Computed values

Q: What does MACE-MPA-0 (machine-learned potential) give for Al2B2N3Sb (space group Amm2) (remark: doubtful: it relaxed to a cell whose proportions differ from the given one's by over 8%)?
A: The formation energy is -0.39 eV/atom.

Task: estimate the PBE+D3(BJ) result for AgH4InO4 (space group #10).
Answer: formation energy -0.96 eV/atom

Task: estimate the PBE result for HfSiO4 (space group #22).
Answer: formation energy -3.05 eV/atom
As measured, HfSiO4 (hafnon (zircon structure), I41/amd) has a formation enthalpy of -2050.6 kJ/mol (298 K, drop solution calorimetry).

Task: estimate the SevenNet-l3i5 (machine-learned potential) result for RuCoPtNi (space group #47).
Answer: formation energy 0.06 eV/atom

Q: What does PET-MAD-S 1.6 (machine-learned potential) give for GeBiSbSe4 (space group #119)?
A: The formation energy is -0.17 eV/atom.

Q: What does PET-OMat-S (machine-learned potential) give for W3NbS4Te4 (space group #156) (remark: doubtful: it includes the strain energy of another functional's geometry)?
A: The formation energy is -0.46 eV/atom.

Task: estimate the PBEsol result for ZrWO5 (space group #107).
Answer: formation energy -2.59 eV/atom

Task: estimate the rev-vdW-DF2 result for Re2SSeTe2 (space group #156).
Answer: formation energy 0.01 eV/atom